Crystal, Space group, System, Functional, Onset of empty d states above EC in HSE06-based G0W0 [eV]
rhombohedral magnesium vanadium oxide (Mg6VO7), R-3, start: HSE06, spin-polarised G0W0@HSE06, 1.98